- In3Pd12Pt [P4/mmm, tetragonal], neutral palladium vacancy (VPd) (site 5 of 5), 32-atom cell: r²SCAN-L average DOS within approximately ±0.4 eV of the Fermi level 0.914 states/eV per atom
- SnCuAg2 [Pm, monoclinic], copper-site gold (AuCu) (next to 6 Ag, 2 Cu and 4 Sn), 12.5% Au: r²SCAN (remark: doubtful) average DOS within approximately ±0.4 eV of the Fermi level 0.279 states/eV per atom